Crystal, Symmetry, System, Functional, Remark, Electron affinity (EA) [eV], observed
Ga3Se2S, -, two-dimensional (2D) nanosheet, LDA, -, 3.78, -
BiSb3Se2Te4, Pm, "two-dimensional (2D) nanosheet, 2 monolayers", PBE+D3(BJ), doubtful, 4.12, -
(11-20)-oriented GaVC2 surface, R3m, thickness t = 9.8 Å, PBEsol, -, 3.94, -
(11-20)-oriented Hg2SeTe surface, P3m1, thickness t = 11.2 Å, PBEsol, -, 4.63, -
(100)-oriented AgBiSCl2 surface, Cmcm, thickness t = 4.0 Å, PBE0@PBE, -, 3.60, -
hafnium titanate (HfTiO4), C2/m, "(100) surface, thickness t = 10.1 Å", PBEsol, -, 3.75, -
(010)-oriented GeSn2N4 surface, P2_1/m, thickness t = 6.6 Å, RPBE, -, 5.08, -
(11-20)-oriented CuPt-ordered GaAlAs2 surface, -, thickness t = 8.0 Å, PBE, -, 4.00, -
(100)-oriented NaZnAs surface, P4/nmm, thickness t = 8.2 Å, PBEsol, -, 3.25, -
(001)-oriented anatase hafnium dioxide surface, -, thickness t = 5.2 Å, PBE, -, 2.02, HfO2 (phase not stated): electron affinity = 2.7 eV
GeSi2, Imm2, "(010) surface, 5.9 Å film, hydrogen-capped", r2SCAN, -, 3.27, -
(100)-oriented SnGeSi surface, Imm2, "hydrogen-terminated film, 6.2 Å thick", PBEsol, -, 3.43, -
Sc2SeTe2, R3m, "two-dimensional (2D) nanosheet, 3 monolayers", LDA, doubtful, 4.98, -
(110)-oriented InGa2P3 surface, Cmc2_1, thickness t = 3.9 Å, PBE, -, 3.52, -
(110)-oriented GeSiO4 surface, C222_1, thickness t = 10.2 Å, PBE, -, 4.52, -
(10-10)-oriented Al5InN6 surface, P31m, thickness t = 14.4 Å, LDA, -, 3.81, -
Sc3In2GaN6, C2/m, "(010) surface, 9.6 Å film", HSE06, -, 2.93, -
cadmium dichloride (CdCl2), -, two-dimensional (2D) nanosheet, PBEsol, -, 3.97, -
(11-20)-oriented α-germanium(II) telluride surface, R3m, thickness t = 16.9 Å, LDA, -, 4.41, "GeTe (R3m): electron affinity = 4.2 eV (2e+20 carriers per cm³, from Al-Al2O3-GeTe junction, tunnelling)"
(11-20)-oriented CuPt-ordered In2AsSb surface, -, thickness t = 8.9 Å, PBEsol, -, 4.01, -
ilmenite-type LiNbO3, R-3, "(0001) surface, 4.7 Å film", optB88-vdW, -, 2.90, LiNbO3 (R3c): electron affinity = 1.5 eV
cubic K2SiF6, Fm-3m, "(110) surface, 11.4 Å film", r2SCAN, -, 0.80, -
(001)-oriented GeSi3 surface, Cmcm, "hydrogen-terminated film, 7.8 Å thick", HSE06, -, 3.21, -
In2SeS, R3m, "two-dimensional (2D) nanosheet, layer count 1", PBE0@PBE, doubtful, 3.95, -